Calculations on the (0 1 0) face of ordered In$_{0.5}$Al$_{0.5}$N (space group Pna2$_{1}$) (10.0 Å film) with TPSS yield a calculated electronic band gap of 1.4 eV. Measurements on In0.5Al0.5N (alloy, wurtzite, P63mc) find an optical gap of 2.56 eV (film, sputtered on sapphire, degenerate n-type 10^20-10^21 cm-3, Burstein-Moss shifted).